Computed values

crystal	space group	system	theory	remark	result
CeZr₆Sn₁₆TcO₄₈	No. 143	-	r²SCAN	-	modulus of elasticity in shear 95 GPa; modulus of elasticity 245 GPa
Ba₁₂Mn₂₃BeP₂₄	No. 23	-	HSEsol	-	mass per unit volume 4.80 g/cm³; E_compound − E_competing phases 8 meV/atom
CaSnTeO₆	No. 149	-	HSE	-	calculated energy band gap 4.62 eV
Hg2Mn3O8	C2/m	(100) surface, on: cation	r2SCAN+U	-	cation-site NH₃ adsorption energy -1.38 eV
(1 0 0)-oriented RhTiCl₇ surface	No. 48	-	r²SCAN	on (100), nearest to Cl and Rh	dissociation barrier of adsorbed H₂ (r2SCAN) 0.23 eV; E_ads(dissociated H₂, adjacent fragments, r2SCAN) -1.11 eV
Na2ZrSe2	P-3m1	-	r2SCAN+rVV10	-	modulus of elasticity in shear 14 GPa; modulus of elasticity 37 GPa
Mn₂In₂Ti₄N₅	No. 164	-	r²SCAN	-	magnetic moment per atom 0.00 μ_B/atom
KTi2W2N5	R-3m	-	r²SCAN	-	incompressibility 241 GPa
α-quartz beryllium difluoride	-	-	r2SCAN+rVV10	-	magnetic moment per atom 0.00 μ_B/atom
AcWN₃	No. 76	spin-unpolarized	HSE	-	formation enthalpy -1.00 eV per atom
Ni₂GaAlSi	No. 156	-	r²SCAN	-	magnetic moment per atom 0.00 μ_B/atom
HfTaB3	Cmcm	(151) surface	r²SCAN	-	surface energy per unit area 3.29 J/m²
hexagonal YGaO₃	No. 185	-	DD-r2SCANH with spin-orbit coupling	-	calculated energy band gap 5.93 eV
Mo₁₃C₁₀	No. 44	-	GGA-PBEsol	-	modulus of elasticity in shear 213 GPa; modulus of elasticity 530 GPa
La₃SnN	No. 166	-	r²SCAN	-	cell volume per atom 26.9 Å^3/atom
In3AlSb2As2	Pm	-	r2SCAN+rVV10	-	magnetic moment per atom 0.00 μ_B/atom
OsRh₂Ir₂Pt	No. 99	-	r²SCAN	-	incompressibility 330 GPa
ScZr₂VN₄	No. 65	-	r²SCAN	-	magnetic moment per atom 0.00 μ_B/atom
(1 3 0)-oriented nickel monoboride surface	No. 63	spin-unpolarized	RPBE	-	surface energy per unit area 1.54 J/m²
(0 0 1)-oriented Sc₂Hf₅NbN₈ surface	No. 139	-	the study of adsorption in HSE06+D4 (starting from r2SCAN's structures)	-	E_ads of CO (HSE06+D4) -1.62 eV
Ca2MgN2	Cmc21	-	r²SCAN	-	magnetic moment per atom 0.00 μ_B/atom
Li2Sr3B26	Cmmm	compare: mixture	GGA-PBEsol	-	PBEsol equilibrium volume 9.65 Å^3/atom; PBEsol formation energy -0.325 eV per atom
NaNiSn	No. 62	-	OFR2	-	magnetic moment per atom 0.00 μ_B/atom
AgAsO2F2	Cmmm	-	r²SCAN	-	formation enthalpy -1.45 eV per atom
KZrAsSe	No. 160	-	r²SCAN	-	formation enthalpy -1.32 eV per atom
NaSrCaInO₄	No. 13	-	r²SCAN	-	cell volume per atom 13.8 Å^3/atom
LiGe₂SiP₃	No. 26	-	r²SCAN	-	formation enthalpy -0.28 eV per atom
SnPO4	C2/m	-	HSE	-	calculated energy band gap 4.65 eV
Ti₃Ru₂Ag₂	No. 139	-	r²SCAN	-	magnetic moment per atom 0.00 μ_B/atom
KBa4LaIn4O12	Cmmm	-	HSE	-	formation enthalpy -2.18 eV per atom
aluminium tantalate	No. 13	-	HSE	-	calculated energy band gap 5.29 eV
Ba₄Pd₂HfO₈	No. 71	-	HSE	-	calculated energy band gap 1.74 eV